Computed values

HSE06 on r²SCAN+rVV10 geometries predicts that a free-standing (011) slab of polar orthorhombic (Pca21) ZrO₂ with 4 cation layers (polar c axis, 38 Å² surface cell with 3 H₂O adsorbed per face and 1 H⁺ moved from the P+ face to the P− face) (remark: not checked against measurements; some molecules are loosely bound and turn easily; sensitive to the arrangement of H) has a vacuum level step across the film (positive-polarization side minus negative-polarization side) of -0.72 eV.